SiH3 adsorbed on Ni-terminated δ-Ni2Si(100) (axes b < a < c) precovered with 1.9 (EtCp) per nm², simulation cell of 1.57 nm² in the surface plane / r²SCAN+rVV10//rev-vdW-DF2 (remark: the same calculation in rev-vdW-DF2 missed its lab check on clean surfaces; the clean surface's cell may differ in width) / change in E_ads with respect to the pristine surface (positive = less strongly bound): 0.88 eV
amorphous HfO2 with 6.7 F per nm², reaction HfH4* → Hf vacancy + HfH4(g) at a top Hf atom (originally bonded to 5 F and 1 O), 1.19 nm² cell / HSE06-D3(BJ)//r²SCAN+rVV10 (remark: not checked against measurements; one patch of a glass that a learned potential made; the surface is metastable, as it has a lower form) / E_des(etch product): 5.30 eV
model structure 3 for the SiO₂-on-Si(001) system, Si atom (bonded to 3 Si at 2.37 to 2.42 Å; 1.9 Å from the defect's centre; 3.9 Å into the Si from the interface) at a Si vacancy (charge +1; spin moment 1 μB; 4.8 Å into the Si from the interface) in a stack / r²SCAN ΔSCF on HSE06 geometries (remark: atoms' shifts narrowly missed their lab check; one small model of the interface; the mean of any spin-split line; the frozen core made Si's shifts 12% too large in test molecules) / Si 2p BE shift (zero at the mean line inside defect-free Si): 0.53 eV
the reaction Ta(N(CH3)2)2(NH)* → Ta(HN(CH3)2)(N(CH3)2)N* on N-terminated ε-TaN(10-11) / r²SCAN+rVV10//rev-vdW-DF2 (remark: the same calculation in rev-vdW-DF2 missed its lab check) / activation energy (E_a) relative to the adsorbed reactant state: 1.73 eV
gas-phase DEA reaction TeO₂Cl + e⁻ → TeOCl⁻ + O / r²SCAN-D4//ωB97X-D3(BJ) (remark: not checked against measurements; a ground state's spin is unsure) / thermochemical threshold at 0 K: 0.48 eV
the gas-phase reaction Al(EtCp)Cl2 → AlHCl2 + cyclo[C(CHCH3)CHCHCHCH] / PBE0-D3(BJ) (remark: not checked against measurements) / molar enthalpy of reaction at 298 K: 203.4 kJ/mol / ΔS_rxn (298 K, 1 bar): 179 J/(mol K)
wurtzite Al₀.₇₅Sc₀.₂₅N doped with Zn on 18.8% of cation sites and charge-compensated by vacancies on 6.25% of the N sites, 0 GPa, one Al₂₇Sc₁₂Zn₉N₄₅ quasirandom supercell, lowest of the unconstrained ferroelectric switching paths found, 48 formula units / PBEsol (remark: not checked against measurements) / barrier height for polarization switching: 42.1 meV per formula unit
monoclinic (P21/c) ZrO2 with Sb on 18.8% of the cation sites and compensating vacancies on 4.69% of the O sites, stress-free, one quasi-random Zr26Sb6O61 cell / r²SCAN+rVV10 (remark: not checked against measurements) / ⟨ε_∞⟩: 5.14
fluorinated (111) face of bixbyite-structured In₂O₃ carrying 3.4 bridging fluorine atoms per square nanometer, surface In atom (bonded to 3 O and 3 F; 1.5 Å below the surface's top heavy atom) / r²SCAN+rVV10 / d(In–O): 2.11 Å / smallest bond length d(In–F): 2.21 Å / longest In–F bond: 2.22 Å
Ne–Cd pair (neutral atoms, isolated), lowest electronic state found, classical scattering, repulsive part of the potential, vs. center-of-mass energy / scalar-relativistic PBE0 (remark: not checked against measurements) / cross section for momentum transfer at an energy of 100 eV: 3.43 Å² / cross section for momentum transfer at an energy of 300 eV: 1.99 Å² / cross section for momentum transfer at an energy of 1000 eV: 0.978 Å² / cross section for momentum transfer at an energy of 3000 eV: 0.458 Å²
Ti substituting for Cu at the Σ5 (310)[001] symmetric tilt grain boundary in θ-CuAl2, one solute atom per 0.91 nm² / PBEsol (remark: not checked against measurements; a lower, rearranged form isn't counted) / lowest segregation energy, referenced to a substitutional site in bulk CuAl₂ (negative values favour segregation): -0.24 eV
non-crystalline In–Ga–Zn oxide with [In]:[Ga]:[Zn] = 2:2:1, nearest metal to an H on metal at interstitial H (charge -1) / r²SCAN ΔSCF (remark: not checked against measurements; a learned potential made the glass; some sites aren't minima in HSE06; some sites include a lasting rearrangement of the glass; most sites probably have a lower form) / intersite spread in the chemical shift of the In 3d photoelectron binding energy (1σ, restricted to the 15 sites where that atom is In): 0.25 eV
non-crystalline In–Ga–Zn oxide with [In]:[Ga]:[Zn] = 5:1:6, In atom (neighbours O at 2.06, 2.09, 2.15, 2.17 and 2.19 Å; nearest metal Zn at 2.98 Å; 2.52 Å from the defect) at interstitial H (charge +1; as a hydroxyl; nearest metals In at 2.5 Å, In at 2.7 Å, In at 2.7 Å, Zn at 2.8 Å and Zn at 3.0 Å) / LAK ΔSCF on r²SCAN geometries (remark: not checked against measurements; a learned potential made the glass; without the cell's charged background, about 0.2 eV higher per unit of positive charge) / XPS chemical shift ΔE_b of the In 3d level relative to its mean in the defect-free film: 0.18 eV
Pca2₁ Hf₀.₇₅Zr₀.₂₅O₂ with 12.5% Al on cation sites, compensated by vacancies on 3.12% of O sites, zero external stress, one Hf₂₁Zr₇Al₄O₆₂ SQS supercell, one domain, index 1 for the long axis and 3 for the polar axis, pointing along P relative to fluorite / HSE06 (remark: not checked against measurements; uncertain, as one strain is very soft) / d33: -8.4 pm/V / d31: -13.2 pm/V / d32: 3.1 pm/V / d15: -4.5 pm/V / d24: 2.9 pm/V
hydroxylated wurtzite ZnO(0001) surface with a bridging OH density of 5.6 nm⁻², reaction O-H* + Sn(OMe)4 → O-Sn(OMe)3* + MeOH (first ligand exchange), 1.08 nm² slab cell / HSE06-D3(BJ)//r²SCAN+rVV10 (remark: not checked against measurements; the polar slab has an unscreened field) / reaction energy after desorption of the gaseous product, relative to the separated reactants: -2.10 eV / E_rxn at the most stable site found (separated products vs. separated reactants): -2.16 eV / E_rxn with the gaseous product still adsorbed, relative to the separated reactants: -2.74 eV / desorption energy of the gaseous product: 0.63 eV
InGaZnO₄ (amorphous, low density, 5.53 g/cm³), O atom (bonded to 3 Ga; 2.76 Å from the defect) at an O vacancy holding one H (charge -1; as H on metal; the missing O was bonded to 1 In, 1 Ga and 2 Zn; nearest metals Zn at 1.9 Å, Ga at 1.9 Å, In at 2.3 Å, Zn at 2.4 Å and Ga at 3.5 Å) / r2SCAN (remark: such values missed their lab check; a learned potential made the glass; it may ionize in a larger cell; metals trap two of the electrons, and in HSE06 such forms are almost never as stable as charge +1) / ¹⁷O C_Q: 5.42 MHz / asymmetry parameter η of the electric field gradient tensor: 0.42
anatase TiO2 with 2 In for Ti and 1 O vacancy in 24 formula units, lowest arrangement found, stress-free, space group Pmm2, the ideal anatase cell's axes a ≤ b, single domain at 0 K and fixed strain / LDA (remark: the same calculation in r2SCAN+rVV10 missed its lab check) / effective dielectric constant along the a axis over a ±1 MV/cm field range: 54.8 / induced polarization along the a axis at E = 1 MV/cm: 4.76 μC/cm2 / energy storage density (ESD) for a field of 1 MV/cm parallel to a: 2.32 J/cm³
Co (cobalt) in Fm3̄m, free-standing [100] nanowire (d = 0.73 nm), 14 atoms/cell, 300 K, I ∥ wire axis / PBEsol (remark: not checked against measurements) / conductance in the ballistic limit (Fermi energy shifted by -0.2 eV): 7.54 G₀ / conductance in the ballistic limit (Fermi energy shifted by -0.1 eV): 6.34 G₀ / conductance in the ballistic limit (Fermi energy shifted by +0.1 eV): 5.55 G₀ / conductance in the ballistic limit (Fermi energy shifted by +0.2 eV): 5.80 G₀
a shorted capacitor of tetragonal (P4mm) KNbO3 (001) between Ru-ended RuAl(001) electrodes, 17 cation planes thick, ending in NbO2, CsCl-type RuAl strained to fit the film, abrupt single-domain model / r²SCAN+rVV10 (remark: not checked against measurements; the electrode is strained by up to 5.8%; carriers spilled into the film in r2SCAN+rVV10, so barriers and fields reflect a pinned band edge, not the interface) / P_z(film center)/P_z(bulk): 72 %
dissociation of adsorbed SiH₂Br into SiH₂* and Br* on Si-terminated Mo₃Si(110) / optB88-vdW//rev-vdW-DF2 (remark: the same calculation in rev-vdW-DF2 missed its lab check) / activation energy (E_a) relative to the adsorbed reactant state: 0.05 eV
α-In₂Se₃-like In₂S₃ homobilayer in AcBbA BcCaB registry (bottom layer tetrahedral side up, top layer tetrahedral side down), bottom-up stacking notation, uppercase anions, clamped-ion calculation with symmetric dual-gate doping and 300 K carriers, vacuum potentials extrapolated to the plane halfway between the outermost atoms and taken as top minus bottom / rev-vdW-DF2 (remark: the same calculation in r2SCAN+rVV10 missed its lab check) / ΔV at n_h = 3×10¹³ cm⁻²: 1.7 mV / ΔV at n_h = 1×10¹³ cm⁻²: 3.1 mV / ΔV at n_h = 0.3×10¹³ cm⁻²: 5.8 mV / potential step at zero carrier density: 10.4 mV / out-of-plane potential step at electron sheet concentration n_s = 0.3×10¹³ cm⁻²: 8.9 mV / out-of-plane potential step at electron sheet concentration n_s = 1×10¹³ cm⁻²: 5.3 mV
e + TeBr₂ → Br + TeBr+ + 2e (dissociative ionization, gas phase) / PBE0-D3(BJ)//ωB97X-D3(BJ) (remark: not checked against measurements) / thermochemical threshold at 0 K: 10.74 eV
low-density a-SiO₂, reaction Si-O + H2O → Si-OH + H-O of one molecule with one Si-O bond, single typical site: bond length 1.63 Å, Si under attack with 4 O neighbors, departing O with 2 Si neighbors and a bond angle of 136° / r²SCAN+rVV10 (remark: this method missed its lab check on reaction energies; the glass is a bond-switching model) / reaction free energy (25 °C, 1 bar of each gas): 0.87 eV / reaction free energy (400 °C, 1 bar of each gas): 1.46 eV / reaction free energy (900 °C, 1 bar of each gas): 2.19 eV
gaseous CMe2, name: dimethylcarbon / binary-encounter-Bethe (BEB) theory on Hartree-Fock orbitals with an ωB97M-V threshold (remark: not checked against measurements; a ground state's spin is unsure) / total electron-impact ionization cross section at 10 eV: 0.337 Å² / total electron-impact ionization cross section at 12 eV: 0.724 Å² / total electron-impact ionization cross section at 15 eV: 1.31 Å² / total electron-impact ionization cross section at 20 eV: 2.95 Å² / total electron-impact ionization cross section at 30 eV: 5.54 Å² / total electron-impact ionization cross section at 50 eV: 7.69 Å²
ZrN (zirconium mononitride) in Fm3̄m, bound C–vacancy pair, with the vacancy on the N site,, C coordinated by 6 Zr, vacancy formation energy included, C from CH₄ releasing H₂, removed N referenced to elemental N / r2SCAN (remark: not checked against measurements) / solution energy E_sol excluding zero-point energy: 2.74 eV / ZPE-corrected solution energy: 2.18 eV
AlN in P63mc, wurtzite structure, in shear on (10-10) along [0001], other stresses relaxed / RPBE (remark: the same calculation in r2SCAN missed its lab check; in r2SCAN an instability sets in before the peak) / ideal shear strength τ_max (first peak of true stress vs. strain): 27.2 GPa
gas-phase dissociation ZnMe(CH2tBu)⁺ → ZnMe + CH2tBu⁺ (rearranged) / ωB97M-V//ωB97X-D3(BJ) (remark: not checked against measurements) / dissociation energy D_0: 1.09 eV
product complex for the gas-phase ligand-exchange reaction MoO₂Cl₂ + AlH(CH₃)₂ → MoH(O)₂Cl + Al(CH₃)₂Cl, singlet state / ωB97X-D3(BJ) / ΔS with respect to the free reactants at 298 K and 1 bar: -174.6 J/(mol K) / length of the extra oxygen-aluminum bond connecting the two reaction partners: 1.83 Å / Mayer bond order of the extra oxygen–aluminum bond connecting the two reactant fragments: 0.67 / q_Hirshfeld (first reactant fragment): -0.04 e
clean Mo(110) surface, dicarbonyl(methylcyclopentadienyl)(nitrosyl)molybdenum adsorbed on a full inhibitor layer of acetylacetone (enol) (bound by Hacac → C5H7O2* + ½ H2; 3.3 per nm²), less one molecule per cell,, lateral cell area: 1.54 nm² / transition-state theory on optB88-vdW//r²SCAN+rVV10 (remark: not checked against measurements; with estimated vibrations) / activation energy for molecular desorption from the Arrhenius equation at 250 °C: 1.04 eV / log10 of the first-order rate constant for molecular desorption in s⁻¹ at 150 °C: 9.0 / log10 of the first-order rate constant for molecular desorption in s⁻¹ at 250 °C: 11.3 / log10 of the first-order rate constant for molecular desorption in s⁻¹ at 350 °C: 12.9
amorphous InGaO_x (In/Ga = 1/5), O atom (bonded to 3 Ga; 3.59 Å from the defect) at interstitial H (charge -1; as H on metal; nearest metals Ga at 1.6 Å, In at 2.5 Å, Ga at 3.0 Å, Ga at 3.2 Å and Ga at 3.5 Å) / r2SCAN (remark: such values missed their lab check; a learned potential made the glass; usually not the lowest form at this charge) / ¹⁷O C_Q: 5.05 MHz / asymmetry parameter η of the electric field gradient tensor: 0.54
unpassivated, adsorbate-free Si(001) surface, 2×1, reaction SiCl2(g) → SiCl2* (addition to dangling bonds; the Si atom bridges the two sites) at the two atoms of one dimer (bare Si and bare Si), 2.36 nm² slab cell / HSE06-D3(BJ)//r²SCAN+rVV10 (remark: not checked against measurements) / reaction energy from separated reactants to product: -2.68 eV
B20 ruthenium monosilicide, Bᵢ defect / r²SCAN with HSE06 band edges + a hydrogenic model with r²SCAN's band mass (remark: an unsure finite-size correction; a lower state may be missing; spin-orbit coupling matters here, and is left out; a level near a band edge may be too shallow; this method missed its lab check) / (3+/2+) triple donor level above the valence band: 0.64 eV / (3+/2+) triple donor level below the conduction band: 0.10 eV / (2+/1+) double donor level above the valence band: 0.70 eV / (2+/1+) double donor level below the conduction band: 0.05 eV / (1+/0) donor level above the valence band: 0.73 eV / (1+/0) donor level below the conduction band: 0.01 eV